outward diffusion of O at the Ru(10-11) surface, the most weakly bound atom of an adsorbed layer of 10.6 O atoms/nm² (7 per cell), with the others left on the surface, from its most stable site up to 2.15 Å deep to that on the surface by r2SCAN+rVV10 + harmonic transition-state theory on rescaled rev-vdW-DF2 geometries and vibrations (remark: not checked against measurements; a host atom moved far off its site) → rate constant at 200 °C expressed as log₁₀(k/s⁻¹) 9.1, rate constant at 300 °C expressed as log₁₀(k/s⁻¹) 9.8, rate constant at 400 °C expressed as log₁₀(k/s⁻¹) 10.3
Ta(NtBu)(NEt2)3 adsorbed on a free monolayer of h-BN, coverage 0.74 per nm², intact by rev-vdW-DF2//r2SCAN+rVV10 (remark: not checked against measurements) → adsorption energy (negative if bound) -0.93 eV